Crystal  Space group  Theory  Volume per atom [Å³/atom]
Mn4Ga2GeC  P-3m1  PBEsol  12.1